{"compound": "SiO2(101) (α-cristobalite, 4.9 single silanols/nm²)", "system": "band of the O-H stretch of OH bonded to Ta (one mode per cell) at the reacting site after the step Ta-O-H* + HfCl4 → Ta-O-HfCl3* + HCl (earlier: TaCl5 binds at O-H and loses Cl as HCl, then H2O replaces the grafted group's Cl with OH, releasing HCl (four times)), cell covering 1.6 square nanometres", "method": "r²SCAN+rVV10", "remark": "not checked against measurements; the product may have lower forms", "infrared intensity (per cell, field normal to the surface) [km/mol]": 29}
{"compound": "amorphous InGaZnO4 with 6.9 OH per nm²", "system": "band of the Ga-F stretch of F bonded to Ga and W (mixed with the W-O stretch of OH bonded to Ga and W; one mode per cell) at the reacting site before the step O-WF5* + H2O → O-WF4(OH)* + HF (earlier: WF6 binds at O-H and loses F as HF), 1.2 nm² cell", "method": "PBEsol", "remark": "not checked against measurements; one small patch, and a learned potential made the glass", "infrared intensity (per cell, field normal to the surface) [km/mol]": 1.0}
{"compound": "clean Ir(111) surface", "system": "band of the Hf-N stretch of N bonded to two C, Hf and Ir (mixed with the skeletal bend at N bonded to two C, Hf and Ir; one mode per cell) at the reacting site after the step Hf(NMe2)4 → Hf(NMe2)3* + NMe2*, cell covering 1.0 square nanometres", "method": "rev-vdW-DF2", "remark": "not checked against measurements; the product may have lower forms", "infrared intensity (per cell, field normal to the surface) [km/mol]": 0.9}
{"compound": "β-Si3N4(0001) with 6.0 NH2 and 6.0 NH per nm²", "system": "band of the N-H stretch of NH bonded to Hf and Si (one mode per cell) at the reacting site after the step N-H* + N-HfCl3* → (N)2HfCl2* + HCl (earlier: HfCl4 binds at N-H and loses Cl as HCl), 1.5 nm² cell", "method": "PBEsol", "remark": "not checked against measurements; another conformer than in r2SCAN+rVV10; the product may have lower forms; rough, from few k-points", "infrared intensity (per cell, summed over both in-plane directions) [km/mol]": 0.8}
{"compound": "clean Rh(111) surface", "system": "band of the Mo-O stretch of O bonded to Mo (one mode per cell) at the reacting site after the step MoO2Cl* → MoO2* + Cl* (earlier: MoO2Cl2 dissociates at its bond to Cl), cell covering 1.0 square nanometres", "method": "r²SCAN+rVV10", "remark": "not checked against measurements; the product may have lower forms", "infrared intensity (per cell, field normal to the surface) [km/mol]": 85}
{"compound": "Si(100)-(2×1), with one H on each dimer atom", "system": "band of the bend of CH bonded to two C (the 7th highest in wavenumber of 9 such; one mode per cell) at the reacting site after the step Si-H* + SiPh(OMe)3 → Si-SiPh(OMe)2* + MeOH, 1.2 nm² cell", "method": "PBEsol", "remark": "not checked against measurements; the product may have lower forms", "infrared intensity (per cell, field normal to the surface) [km/mol]": 0.0}
{"compound": "clean Si0.25Ge0.75(001)-2×1", "system": "band of the symmetric As-H stretch of AsH2 bonded to Si (one mode per cell) at the reacting site after the step AsH3(g) → AsH2* + H* (at the two atoms of one dimer (bare Si and bare Si)), cell covering 2.5 square nanometres", "method": "PBEsol", "remark": "not checked against measurements; the product may have lower forms", "infrared intensity (per cell, field normal to the surface) [km/mol]": 1.0}
{"compound": "HfO2 (amorphous, surface OH: 6.7 nm⁻²)", "system": "band of the bend of OH bonded to two Hf (the 4th highest in wavenumber of 5 such; one mode per cell) at the reacting site after the step O-H* + O-HfCl3* → (O)2HfCl2* + HCl (earlier: HfCl4 binds at O-H and loses Cl as HCl), cell covering 1.2 square nanometres", "method": "r²SCAN+rVV10", "remark": "not checked against measurements; one small patch, and a learned potential made the glass; the product may have lower forms", "infrared intensity (per cell, field normal to the surface) [km/mol]": 8.1}
{"compound": "bare (10-10) facet of AlN", "system": "band of the Al-N stretch of N bonded to Al and two C (one mode per cell) at the reacting site after the step Hf(NMe2)4 → Hf(NMe2)3* + NMe2*, cell covering 0.9 square nanometres", "method": "r²SCAN+rVV10", "remark": "not checked against measurements; the product may have lower forms; less sure, as it couples to atoms that were held", "infrared intensity (per cell, field normal to the surface) [km/mol]": 2.6}
{"compound": "hydroxylated α-Al2O3(0001) with a bridging OH density of 15.3 nm⁻²", "system": "band of the O-H stretch of OH bonded to two Al (one mode per cell) at the reacting site after the step O-H* + (O)2HfCl2* → (O)3HfCl* + HCl (earlier: HfCl4 binds at O-H and loses Cl as HCl, then the grafted group loses Cl as HCl to another O-H), cell covering 1.4 square nanometres", "method": "PBEsol", "remark": "not checked against measurements; the product may have lower forms", "infrared intensity (per cell, field normal to the surface) [km/mol]": 14}
{"compound": "bare (10-10) facet of GaN", "system": "band of the Ga-N stretch of N bonded to three Ga and Hf (mixed with the antisymmetric Hf-N stretch of N bonded to three Ga and Hf; symmetric Ga-N stretch of N bonded to three Ga and Hf; the lower in wavenumber of 2 such; one mode per cell) at the reacting site after the step HfCl4 → HfCl3* + Cl*, cell covering 1.0 square nanometres", "method": "PBEsol", "remark": "not checked against measurements; the product may have lower forms; rough, from few k-points", "infrared intensity (per cell, summed over both in-plane directions) [km/mol]": 30}
{"compound": "clean Mo(110) surface", "system": "band of the C-C stretch of CH3 bonded to C (one mode per cell) at the reacting site before the step Et* + H* → C2H6 (earlier: C2H6 dissociates at a bond to H), cell covering 1.1 square nanometres", "method": "rev-vdW-DF2", "remark": "not checked against measurements", "infrared intensity (per cell, field normal to the surface) [km/mol]": 0.1}
{"compound": "hydroxylated hexagonal La2O3(0001) with 10.0 × 10¹⁴ OH per cm²", "system": "band of the bend of OH bonded to three La (the 3rd highest in wavenumber of 4 such; 2 modes per cell) at the reacting site before the step O-H* + HfCl4 → O-HfCl3* + HCl, cell covering 1.2 square nanometres", "method": "rev-vdW-DF2", "remark": "not checked against measurements; one of several forms of this termination", "infrared intensity (per cell, field normal to the surface) [km/mol]": 8.2}
{"compound": "clean (2 × 1) Ge(001) surface", "system": "band of the twist of BH2 bonded to two Ge (one mode per cell) at the reacting site after the step BH3(g) → BH2* + H* (at the two atoms of one dimer (bare Ge and bare Ge)), cell covering 2.6 square nanometres", "method": "rev-vdW-DF2", "remark": "not checked against measurements; other bonds also changed, which the equation doesn't show; the product may have lower forms", "infrared intensity (per cell, field normal to the surface) [km/mol]": 0.0}
{"compound": "clean Ru(0001) surface", "system": "band of the C-H stretch of CH3 bonded to N (the 4th highest in wavenumber of 7 such; 5 modes per cell) at the reacting site after the step Ta(NMe2)5 → Ta(NMe2)4* + NMe2*, cell covering 1.0 square nanometres", "method": "r²SCAN+rVV10", "remark": "not checked against measurements; the product may have lower forms", "infrared intensity (per cell, field normal to the surface) [km/mol]": 67}
{"compound": "Ta2O5 (amorphous, surface OH: 4.7 nm⁻²)", "system": "band of the Ta-O stretch of OH bonded to Ta (the lower in wavenumber of 2 such; one mode per cell), cell covering 1.3 square nanometres", "method": "r²SCAN+rVV10", "remark": "not checked against measurements; one small patch, and a learned potential made the glass; less sure, as it couples to atoms that were held", "infrared intensity (per cell, field normal to the surface) [km/mol]": 30}